First-principles data

Ca3Cu2Ni2As4 [P-3m1], Ti substituting for Ca (next to 6 As and 6 Cu), 1 in 9 by hybrid DFT (HSE06) → energy of substitution 1.65 eV
TiIrRhIn [I$\bar{4}$m2], point defect Nb$_{\mathrm{Ti}}$, substituted fraction x = 1/8 by DFT (LDA) (remark: doubtful: it includes the strain energy of another functional's geometry) → energy of substitution 1.05 eV
γ-TiAl [P4/mmm], Mo substituting for Al, 1 in 16 by PET-OMat-S (machine-learned potential) → energy of substitution 0.63 eV
Mg$_{3}$Se$_{2}$Te [Cc], point defect As$_{\mathrm{Te}}$, substituted fraction x = 1/8 by DFT (PBEsol) → energy of substitution 2.06 eV
KYIn$_{2}$Cl$_{6}$ [R3], point defect Sr$_{\mathrm{Y}}$, substituted fraction x = 1/4 by DFT (LDA) (remark: doubtful: it includes the strain energy of another functional's geometry) → energy of substitution 1.38 eV
dihafnium silicide [I4/mcm], point defect Ta$_{\mathrm{Hf}}$, substituted fraction x = 1/16 by DFT (r2SCAN) → energy of substitution 0.26 eV
Mg2TiIn3S8 [R-3m], Ca substituting for Mg, 1 in 4 by MACE-MPA-0 (machine-learned potential) → energy of substitution -0.84 eV
In$_{4}$Al$_{3}$Sb$_{7}$ [Cm], point defect Bi$_{\mathrm{Sb}}$ (site 5 of 7), substituted fraction x = 1/21 by DFT (PBEsol) → energy of substitution 0.36 eV
beta-MoGe2 [I4/mmm], As substituting for Ge, 1 in 18 by r2SCAN+SOC (remark: doubtful: it includes the strain energy of another functional's geometry) → energy of substitution 0.17 eV
Pt$_{5}$Cu$_{4}$ [P1], point defect Au$_{\mathrm{Cu}}$ (site 1 of 4), substituted fraction x = 1/16 by DFT (r2SCAN) → energy of substitution 0.40 eV
ordered TaW$_{0.5}$Mo$_{0.5}$N$_{2}$ [P2/m], vanadium-for-Ta substitution (site 2 of 2), substituted fraction x = 1/8 by DFT (r2SCAN) → energy of substitution -0.10 eV
ordered ZnS$_{0.75}$Se$_{0.25}$ [P6$_{3}$mc], point defect As$_{\mathrm{Se}}$, substituted fraction x = 1/6 by DFT (PBEsol) → energy of substitution 1.92 eV
BeZn$_{3}$Se$_{4}$ [R3m], point defect Sb$_{\mathrm{Se}}$ (site 4 of 4), substituted fraction x = 1/16 by MACE-MPA-0 (machine-learned potential) → energy of substitution 2.53 eV
ordered In$_{0.75}$Ga$_{0.25}$Se [P$\bar{6}$m2], point defect P$_{\mathrm{Se}}$ (site 1 of 4), substituted fraction x = 1/24 by rVV10 → energy of substitution 1.18 eV
Sn$_{2}$PtS$_{3}$Se$_{3}$ [P3m1], point defect Sb$_{\mathrm{Sn}}$ (site 2 of 2), substituted fraction x = 1/8 by DFT (PBEsol) (remark: doubtful: it includes the strain energy of another functional's geometry) → energy of substitution 0.87 eV
Sc$_{2}$FeRh$_{5}$B$_{2}$ [P4/mbm], point defect Ta$_{\mathrm{Sc}}$, substituted fraction x = 1/8 by DFT (PBEsol) → energy of substitution 1.45 eV
Sc$_{5}$Ge$_{3}$ [P6$_{3}$/mcm], point defect Hf$_{\mathrm{Sc}}$ (8-fold site), substituted fraction x = 1/20 by hybrid DFT (HSE06) (remark: doubtful: it includes the strain energy of another functional's geometry) → energy of substitution 0.52 eV
Hf2ZrTi2S10 [P3m1], Cl substituting for S (site 8 of 10), 1 in 30 by MACE-MPA-0 (machine-learned potential) (remark: doubtful: it includes the strain energy of another functional's geometry) → energy of substitution -0.50 eV
Ta$_{3}$AlC$_{2}$ [P6$_{3}$/mmc], vanadium-for-Ta substitution (3-fold site), substituted fraction x = 1/24 by DFT (r2SCAN) → energy of substitution 0.25 eV
Ag$_{3}$SF$_{2}$ [C2/m], point defect Br$_{\mathrm{S}}$, substituted fraction x = 1/5 by DFT (r2SCAN) (remark: doubtful: it includes the strain energy of another functional's geometry) → energy of substitution -0.46 eV
La$_{3}$Ir$_{4}$P$_{4}$ [Immm], point defect Pt$_{\mathrm{Ir}}$ (4-fold site), substituted fraction x = 1/12 by DFT (PBEsol) → energy of substitution 0.17 eV
MoAl$_{5}$ [C2/c], point defect Sn$_{\mathrm{Mo}}$, substituted fraction x = 1/6 by hybrid DFT (HSE06) (remark: doubtful: it includes the strain energy of another functional's geometry) → energy of substitution 4.52 eV
stannite Cu$_{2}$HgGeS$_{4}$ [I$\bar{4}$2m], point defect B$_{\mathrm{Hg}}$, substituted fraction x = 1/4 by r2SCAN-L (remark: doubtful: it includes the strain energy of another functional's geometry) → energy of substitution 1.11 eV
Heusler ScPd$_{2}$Sn, point defect Ti$_{\mathrm{Sc}}$, substituted fraction x = 1/8 by r2SCAN+SOC → energy of substitution 1.03 eV
V$_{6}$Cr$_{7}$ [R$\bar{3}$m], point defect Zr$_{\mathrm{V}}$ (15-fold site), substituted fraction x = 1/24 by DFT (PBEsol) → energy of substitution 0.38 eV
ScBi$_{2}$InO$_{6}$ [R3], point defect Sn$_{\mathrm{Bi}}$ (site 2 of 2), substituted fraction x = 1/8 by r2SCAN+rVV10 → energy of substitution 0.45 eV
magnesium orthovanadate [R$\bar{3}$m], point defect P$_{\mathrm{O}}$ (3-fold site), substituted fraction x = 1/32 by DFT (LDA) (remark: doubtful: it includes the strain energy of another functional's geometry) → energy of substitution 6.69 eV
LaScGeO$_{5}$ [C2/c], point defect Y$_{\mathrm{La}}$, substituted fraction x = 1/4 by DFT (PBEsol) → energy of substitution 0.20 eV
Mn$_{2}$AuS$_{4}$ [Fd$\bar{3}$m], point defect Cu$_{\mathrm{Au}}$, substituted fraction x = 1/4 by DFT (r2SCAN) (remark: doubtful: it includes the strain energy of another functional's geometry) → energy of substitution -1.00 eV
Sc$_{2}$GeSe$_{4}$ [R3m], point defect S$_{\mathrm{Se}}$ (site 1 of 4), substituted fraction x = 1/16 by r2SCAN+rVV10 → energy of substitution -0.06 eV
V$_{7}$Al [R$\bar{3}$m], point defect Ga$_{\mathrm{Al}}$, substituted fraction x = 1/4 by r2SCAN+SOC → energy of substitution -0.09 eV
LaNiP [P6$_{3}$/mmc], point defect O$_{\mathrm{P}}$, substituted fraction x = 1/12 by BEEF-vdW → energy of substitution -0.13 eV